First-principles data

formula & space group & functional & vibrational free energy (50 K) [meV/atom] & vibrational free energy (100 K) [meV/atom] & vibrational free energy (200 K) [meV/atom] & vibrational free energy (298 K) [meV/atom] & vibrational free energy (600 K) [meV/atom] & vibrational free energy (1000 K) [meV/atom] \\
\hline
ZnAg$_{6}$F$_{12}$ & R-3, #148 & r2SCAN & 34 & 30 & 11 & -19 & -151 & -385 \\